Computed values

At the r2SCAN level, InAlP$_2$ in space group P-4m2 doped to 1.4×10²¹ cm⁻³ with Se on the P sublattice (6.25% of sites) (ordered alloy, neutral dopants in a periodic supercell, undoped r2SCAN lattice parameters, without SOC) (remark: the same calculation in HSE06 missed its lab check) shows an optical effective mass along c (undoped host with as many electrons in rigid bands) of 0.370 m_e and an optical effective mass perpendicular to c (undoped host with as many electrons in rigid bands) of 0.497 m_e.

At the r2SCAN on r2SCAN+rVV10 geometries level, niobium-doped 2H-MoS$_2$ (P63/mmc) at a doping level of 5.8×10²⁰ atoms/cm³ (3.12% Mo-site substitution) (layered bulk, neutral dopants in a periodic supercell, undoped r2SCAN+rVV10 lattice parameters, without SOC) (remark: the same calculation in HSE06 missed its lab check) shows an optical effective mass along c (undoped host with as many holes in rigid bands) of 1.10 m_e and an optical effective mass perpendicular to c (undoped host with as many holes in rigid bands) of 0.759 m_e.

According to r2SCAN, Al-doped wurtzite CdSe (P6₃mc) with Al on 1.39% of the Cd sites (2.4×10²⁰ cm⁻³) (periodically arranged neutral impurities, cell dimensions from r2SCAN+rVV10 for the undoped crystal, no spin-orbit interaction) (remark: the same calculation in HSE06 missed its lab check) has an optical effective mass along c (undoped host with as many electrons in rigid bands) of 0.243 m_e and an optical effective mass perpendicular to c (undoped host with as many electrons in rigid bands) of 0.270 m_e.